First-principles data

Task: estimate the a constant relaxation time in r2SCAN with spin-orbit coupling result for cubic Ba2MgCl6 [Fm-3m] (temperature: 600, doping: 21).
Answer: Seebeck coefficient with 10²¹ electrons per cm³ at 600 K from the bands alone -52 μV/K and Seebeck coefficient with 10²¹ holes per cm³ at 600 K from the bands alone 270 μV/K

Task: estimate the a constant relaxation time in r2SCAN with spin-orbit coupling result for Li2ThP2 [P-3m1] (temperature: 600, doping: 21).
Answer: Seebeck coefficient with 10²¹ electrons per cm³ at 600 K from the bands alone -126 μV/K and Seebeck coefficient with 10²¹ holes per cm³ at 600 K from the bands alone 200 μV/K